Calculated properties

With r2SCAN+rVV10, we obtain for CsRbPdH2 [R3m] an electric field gradient (EFG) Vzz at cesium nuclei of 4.88 ×10²¹ V/m², an EFG asymmetry parameter η at the Cs site of 0.00, an abs(CQ) for Cs of 0.405 MHz, a maximum cesium nuclear quadrupole resonance (NQR) frequency of 0.087 MHz, an electric field gradient (EFG) Vzz at rubidium nuclei of 1.68 ×10²¹ V/m² and an EFG asymmetry parameter η at the Rb site of 0.00.
Calculations on monoclinic Li4MnTaO6 [C2] with HSE06 hybrid DFT yield a theoretical smallest direct band-gap energy Eg,dir of 2.80 eV and a bandgap calculated with spin–orbit coupling (SOC) of 2.63 eV.
Calculations on anatase HfO2 [I41/amd] with r2SCAN meta-GGA yield an elastic modulus c11 of 371 GPa, an elastic modulus c12 of 106 GPa, an elastic modulus c13 of 147 GPa, an elastic modulus c33 of 236 GPa, an elastic modulus c44 of 27.0 GPa and an elastic modulus c66 of 41.9 GPa.
Calculations on tetragonal MgCo4Zn8 [I4/mmm] with r2SCAN with spin–orbit coupling yield an orbital magnetic moment of cobalt with spins along c of 0.055 μ_B and a mL(Co) with spins along the a direction of 0.069 μ_B.
With r2SCAN+U+rVV10, we obtain for triclinic Mn(AsF6)2 (manganese(II) hexafluoroarsenate) [P-1] an electron effective mass m* (in-plane) of 0.83 m0, a density-of-states mass of conduction electrons of 0.85 m0, an effective DOS Nc (T = 300 K) of 2e+19 cm^-3, a splitting between the lowest CB and the next like-spin CB of 0.87 eV, a valence-band density-of-states effective mass of 22 m0 and an effective density of states in the valence band at 300 K of 2.5e+21 cm^-3.
With r2SCAN meta-GGA, we obtain for orthorhombic BaPuO4 [Pbcm] a local magnetic moment on Pu of 1.86 μ_B.
With r2SCAN+rVV10, we obtain for trigonal La3PTe2 [P-3m1] a ħω_p (intraband, unscreened) of 3.66 eV, a minimum principal-axis bare plasma energy ħω_p,min of 3.57 eV, a lowest bulk plasmon energy of 10.61 eV, an αs (opaque sample) of 60 %, a T_vis of a 10 nm film of 73 % and a hyperbolic bandwidth of 0.00 eV.
With r2SCAN+rVV10, we obtain for Ba4AuI2Cl [P2/m] a theoretical Eg of 0.00 eV.
Calculations on orthorhombic V2Rh5Ga [Pbam] with r2SCAN meta-GGA yield an average partial charge on vanadium by Bader partitioning of 1.27 e, an average partial charge on rhodium by Bader partitioning of -0.60 e and an average partial charge on gallium by Bader partitioning of 0.47 e.
With r2SCAN meta-GGA, we obtain for monoclinic Au2InGa2 [P21/m] an average atomic basin volume of gold from Bader analysis of 24.3 Å³, an average atomic basin volume of indium from Bader analysis of 18.5 Å³ and an average atomic basin volume of gallium from Bader analysis of 16.8 Å³.
Calculations on orthorhombic LiH2PO4 (monolithium phosphate) [Pna21] with r2SCAN meta-GGA yield an elastic modulus c44 of 22.7 GPa, an elastic modulus c55 of 22.8 GPa and an elastic modulus c66 of 23.5 GPa.
Calculations on Y2ZrPd3Al3 [Amm2] with r2SCAN meta-GGA yield a compression modulus of 112 GPa.
With r2SCAN meta-GGA, we obtain for tetragonal Y2Pt4AgGa3 [P-4m2] a ħω_p (intraband, unscreened) of 4.23 eV, a minimum principal-axis bare plasma energy ħω_p,min of 3.95 eV, a lowest bulk plasmon energy of 13.54 eV, a quasi-static Q_LSPR (−ε1/ε2) at 633 nm of 0.47, an αs (opaque sample) of 38 % and a T_vis of a 10 nm film of 38 %.
With r2SCAN meta-GGA, we obtain for trigonal BaBe2CdH8 [P-3m1] a theoretical smallest direct band-gap energy Eg,dir of 3.89 eV.
Calculations on monoclinic Mg2CdCl6 [C2/m] with r2SCAN+rVV10 yield a conduction-band effective mass of 0.55 m0.
Calculations on monoclinic Rb2UI6 [P21/c] with r2SCAN+U yield a convex hull distance ΔE_hull of 0.0 meV per atom and a volumetric mass density of 4.50 g/cm3.
Calculations on LaCoS3 [Pnma] with r2SCAN meta-GGA yield an atomic volume of 18.6 Å³/atom.
Calculations on monoclinic Y4RuCu [C2/c] with r2SCAN meta-GGA yield a formation enthalpy of -0.23 eV per atom.
Calculations on monoclinic C3H9N9O2 [P21] with HSE06 hybrid DFT yield a theoretical Eg of 4.45 eV.
With r2SCAN meta-GGA, we obtain for tetragonal PdPt6Sn [P4/mmm] an elastic modulus c11 of 282 GPa, an elastic modulus c12 of 208 GPa, an elastic modulus c13 of 212 GPa, an elastic modulus c33 of 292 GPa, an elastic modulus c44 of 61.3 GPa and an elastic modulus c66 of 59.9 GPa.
With r2SCAN+U, we obtain for triclinic Hf2MoO6 [P-1] a 5d-projected electron count per Hf site in the occupied bands of 1.7, a DOS-weighted average of E − E_VBM over occupied Hf 5d states of -4.88 eV, a 4d-projected electron count per Mo site in the occupied bands of 3.7, a DOS-weighted average of E − E_VBM over occupied Mo 4d states of -3.60 eV, a 2p-projected electron count per O site in the occupied bands of 4.9 and a DOS-weighted average of E − E_VBM over occupied O 2p states of -3.85 eV.
With r2SCAN meta-GGA, we obtain for monoclinic Ag3SnP7 [P21/m] an energy separation between the two highest valence bands of 0.02 eV.
Calculations on cubic Y6Mg23 [Fm-3m] with r2SCAN meta-GGA yield an atomic volume of 24.8 Å³/atom.
Calculations on orthorhombic Ce2ZrGeN5 [Cmc21] with r2SCAN meta-GGA yield a shortest Ge–N distance of 1.87 angstrom, a shortest Zr–N distance of 2.11 angstrom and a shortest Ce–N distance of 2.37 angstrom.